optB88-vdW predicts that a neutral Se vacancy (site 3 of 7) in Sn3GeSSe7 [P3m1] (48-atom cell, from the pure elements) (remark: doubtful: it includes the strain energy of another functional's geometry) has an energy of formation of 0.4 eV.
r²SCAN gives a neutral In-on-Nb antisite defect (site 2 of 4) in InNb15 [#221] (32-atom cell, In-rich) an energy of formation of -0.3 eV.